Computed values

Task: estimate the r2SCAN result for V_O–H complex with a single H in low-density a-InGaZnO4 (density 5.53 g/cm³) (charge +1, H coordinated by Zn at 1.66 Å and Ga at 1.67 Å, nearest-neighbour O of H at 2.80 Å) (remark: a learned potential made the glass; this method's wavenumbers just missed their lab check).
Answer: highest harmonic vibrational frequency of H 1677 cm⁻¹ and QB(H) -0.41 e

Q: What does PBEsol ΔSCF on r2SCAN geometries give for the oxygen vacancy neighboring silicon-site boron in α-quartz silica (space group P3221, trigonal) (charge +1, atom: O with 3 Si at 1.77 to 1.82 Å, 1.8 Å from the defect) (remark: such values missed their lab check; an unsure alignment)?
A: The O 1s core-level shift (CLS) referenced to the ideal bulk crystal is 2.89 eV.